DFT results

1. Sc<sub>4</sub>Sb<sub>2</sub>N (I4/mmm): r²SCAN partial DOS of Sc 3d states at E<sub>F</sub> per eV and Sc atom 1.17, partial DOS of Sb 5s states at E<sub>F</sub> per eV and Sb atom 0.006, partial DOS of Sb 5p states at E<sub>F</sub> per eV and Sb atom 0.10, partial DOS of N 2p states at E<sub>F</sub> per eV and N atom 0.071